First-principles data

| compound | space group | case | method | remark | result |
|---|---|---|---|---|---|
| cubic boron monoarsenide | #216 | boron vacancy (V<sub>B</sub>) | HSE06 | shallow levels aren't counted | highest charge state in which the defect is stable 0 e; minimum stable defect charge q -3 e |
| tetragonal ZrO<sub>2</sub> (zirconium(IV) oxide) | #137 | ruthenium interstitial defect (Ru<sub>i</sub>) | DD-RSH-CAM | further charges may be stable | zero-phonon energy for electron capture at a centre of charge +3 3.96 eV; lattice reorganization energy λ (e⁻ capture, initial q = +3) 0.97 eV; average vibrational quantum for electron capture by a centre of charge +3 70 meV; Huang–Rhys factor S (lower bound, electron capture, q = +3) 13.9; classical barrier height E<sub>b</sub> for radiationless electron capture at defect charge +3 2.29 eV; PL band maximum ħω_max for radiative capture of a CBM electron in charge state +3 2.99 eV |
| monoclinic Na<sub>2</sub>Ga<sub>2</sub>GeO<sub>6</sub> | #12 | - | r2SCAN with HSE06 band edges | - | p-type Fermi-level pinning energy relative to the valence band maximum 2.38 eV; n-type doping limit below the CBM 1.16 eV |
| monoclinic manganese tantalum telluride Mn<sub>2</sub>TaTe<sub>3</sub> | #11 | - | r2SCAN+rVV10 | - | layer height h from lowest to highest nucleus 4.03 angstrom; layer-to-layer distance in the crystal 6.90 angstrom; shortest interlayer contact 3.86 angstrom |
| orthorhombic intermetallic Sc<sub>2</sub>RhCuGa<sub>4</sub>(100) surface | #38 | ScCu-terminated, with Ga beneath | r²SCAN | - | work function Φ 3.4 eV |
| InGeO3 | P-31m | In vacancy | HSE06 | further charges may be stable | (3-/1-) transition level above the valence band 1.59 eV; (3-/1-) transition level below the conduction band 1.15 eV |
| monoclinic InGaZnO<sub>4</sub> (indium gallium zinc oxide) | #10 | zinc–tin defect pair (Zn<sub>Ga</sub>–Sn<sub>Ga</sub>), an ordered alloy | HSE06 | - | (0/1+) donor level above the valence band 0.18 eV; donor ionization energy (0/1+) 2.81 eV |
| monoclinic Cu<sub>2</sub>Al<sub>2</sub>TeS<sub>3</sub>(11-1) surface | #5 | CuAlTeS-terminated, with Cu beneath, from the bulk band edges | r²SCAN | - | conduction band minimum below the vacuum level 3.9 eV |
| hexagonal MoS<sub>2</sub> (moly disulfide) | #194 | hydrogen interstitial defect (H<sub>i</sub>) | r2SCAN+rVV10 with HSE06 band edges | The perfect crystal gains by a distortion that a defect or a carrier set off in another calculation, so it is probably unstable at 0 K, and these numbers are for the undistorted form | (0/1+) donor level above the valence band 1.27 eV; donor ionization energy (0/1+) 0.47 eV; acceptor ionization energy (1-/0) 1.42 eV; (1-/0) acceptor level below the conduction band 0.33 eV |
| rhombohedral lanthanum molybdenum oxide La<sub>6</sub>MoO<sub>12</sub> | #148 | lanthanum vacancy (V<sub>La</sub>), in the growth that favours it most | r2SCAN with HSE06 band edges | further charges may be stable | defect formation energy with E<sub>F</sub> halfway between the VBM and CBM 3.69 eV |
| CuGaS1.5Se0.5 | I-42d | random alloy | r²SCAN | - | V/N 19 A^3/atom |
| orthorhombic Ca(N<sub>3</sub>)<sub>2</sub> (calcium diazide) | #70 | oxygen replacing nitrogen (O<sub>N</sub>), site 32h at 0.03 0.31 1.0, in equilibrium with the phases into which the crystal would decompose | r2SCAN with HSE06 band edges | - | defect formation energy with E<sub>F</sub> halfway between the VBM and CBM 3.85 eV |
| hexagonal calcium copper phosphide CaCuP | #194 | calcium vacancy (V<sub>Ca</sub>) | HSE06 | - | acceptor ionization energy (1-/0) 0.01 eV; (1-/0) acceptor level below the conduction band 0.40 eV; (2-/1-) double acceptor level above the valence band 0.04 eV; (2-/1-) double acceptor level below the conduction band 0.37 eV |
| hexagonal iron niobium sulfide FeNb<sub>4</sub>S<sub>8</sub> | #194 | neutral sulfur vacancy (V<sub>S</sub>), site 4f at 1/3 2/3 0.12, S-rich | r²SCAN | - | formation energy of the unrelaxed defect 3.45 eV; ΔM<sub>net</sub> 1.7 μ_B |
| InMoO4 | P-3m1 | (01-12) surface, ending in 2 O over O, from the bulk band edges | r2SCAN+U | - | conduction band minimum below the vacuum level 3.5 eV |
| rhombohedral calcium palladium vanadium oxide CaPd<sub>3</sub>V<sub>4</sub>O<sub>12</sub> | #148 | - | r2SCAN+U | - | magnetization M 0.2 μB/atom |